Q: What does PET-OMat-S+D3(BJ) (machine-learned potential) give for tetragonal LiBS2 (I-42d)?
A: The formation energy from the elements is -0.94 eV per atom.

Q: What does PBE give for cubic Hf4Ni7Ge6 (Im-3m)?
A: The formation energy from the elements is -0.58 eV per atom.

Q: What does rev-vdW-DF2 give for orthorhombic SnGeO2 (Pmn2_1)?
A: The formation energy from the elements is -1.31 eV per atom.

Task: estimate the PBE result for rhombohedral YFeO3 (R3c).
Answer: formation energy from the elements -2.41 eV per atom

Task: estimate the AM05 result for tetragonal La2ScAlO6 (P4/mmm) (remark: doubtful: it includes the strain energy of another functional's geometry).
Answer: formation energy from the elements -3.26 eV per atom

Q: What does LDA give for GeSb2Se4 (I-4m2) (remark: doubtful: it includes the strain energy of another functional's geometry)?
A: The formation energy from the elements is -0.12 eV per atom.

Task: estimate the LDA result for cubic perovskite PbSnO3 (Pm-3m) (remark: doubtful: it includes the strain energy of another functional's geometry).
Answer: formation energy from the elements -1.63 eV per atom

Task: estimate the PBE result for LiNbO2S (Cc).
Answer: formation energy from the elements -1.92 eV per atom

Task: estimate the r²SCAN result for rhombohedral InGaNSb (R3m).
Answer: formation energy from the elements 0.04 eV per atom

Q: What does PBEsol give for monoclinic Mg5Zn3S4Se4 (Cm)?
A: The formation energy from the elements is -1.07 eV per atom.

Q: What does LAK give for orthorhombic Sn3Se2Te (Immm) (remark: doubtful: it includes the strain energy of another functional's geometry)?
A: The formation energy from the elements is -0.19 eV per atom.

Q: What does LDA give for MnPtAgGa (F-43m)?
A: The formation energy from the elements is -0.10 eV per atom.

Q: What does PET-OMAD-S (machine-learned potential) give for trigonal Hg3S2Te (P3m1)?
A: The formation energy from the elements is -0.14 eV per atom.

Q: What does rev-vdW-DF2 give for In2GaAlAs4 (I-4)?
A: The formation energy from the elements is -0.30 eV per atom.

Q: What does PBEsol give for tetragonal GaVO4 (I-4m2) (remark: doubtful: it includes the strain energy of another functional's geometry)?
A: The formation energy from the elements is -2.00 eV per atom.

Task: estimate the PBEsol result for trigonal TaSi3C2Ge2 (P3m1).
Answer: formation energy from the elements 0.33 eV per atom

Q: What does LDA give for SiGe5N8 (Pm)?
A: The formation energy from the elements is -0.64 eV per atom.

Task: estimate the SevenNet-0 (machine-learned potential) result for trigonal Hf2MoN3 (P-3m1).
Answer: formation energy from the elements -1.24 eV per atom

Q: What does PBE give for monoclinic Ir2PtPdSi4 (Pm) (remark: doubtful: it includes the strain energy of another functional's geometry)?
A: The formation energy from the elements is -0.66 eV per atom.

Task: estimate the PET-MAD-S 1.6 (machine-learned potential) result for delta′-NbN (P6_3/mmc) (started as NiAs type).
Answer: formation energy from the elements -1.15 eV per atom
Experiment gives NbN (phase not stated) a formation enthalpy of -237.7 kJ/mol (298 K).

Task: estimate the SevenNet-0 (machine-learned potential) result for orthorhombic Au3Cd3AlAs (Pmm2).
Answer: formation energy from the elements -0.12 eV per atom

Q: What does r²SCAN give for tetragonal Cu2HgSnS4 (I-42m)?
A: The formation energy from the elements is -0.41 eV per atom.

Q: What does PET-OMat-S (machine-learned potential) give for tetragonal NbW2Mo (P4mm)?
A: The formation energy from the elements is -0.06 eV per atom.

Task: estimate the PET-MAD-S 1.6 (machine-learned potential) result for SbGa4AlN6 (P3m1).
Answer: formation energy from the elements -0.52 eV per atom

Task: estimate the PBE result for NbReTe4 (P-6m2) (remark: doubtful: it includes the strain energy of another functional's geometry).
Answer: formation energy from the elements -0.09 eV per atom

Task: estimate the r²SCAN result for tetragonal Pb3ZrTi2O9 (P4mm) (remark: doubtful: it includes the strain energy of another functional's geometry).
Answer: formation energy from the elements -2.59 eV per atom

Task: estimate the PBE+D3 result for Ba2Ag2PAs (P-6m2).
Answer: formation energy from the elements -0.79 eV per atom

Task: estimate the r2SCAN+D3(BJ) result for Mo2Re2SSe7 (P3m1).
Answer: formation energy from the elements -0.47 eV per atom

Q: What does PBE+D3(BJ) give for Lu2CdS4 (Fd-3m) (remark: doubtful: it includes the strain energy of another functional's geometry)?
A: The formation energy from the elements is -1.79 eV per atom.

Q: What does PW91 give for monoclinic Hf3TiAlSi3 (Pm) (remark: doubtful: it includes the strain energy of another functional's geometry)?
A: The formation energy from the elements is -0.67 eV per atom.

Q: What does r²SCAN give for L12 TiPt3 (Pm-3m)?
A: The formation energy from the elements is -0.92 eV per atom.

Q: What does SevenNet-0 (machine-learned potential) give for tetragonal ScGaAl2As4 (P4/mmm)?
A: The formation energy from the elements is -0.47 eV per atom.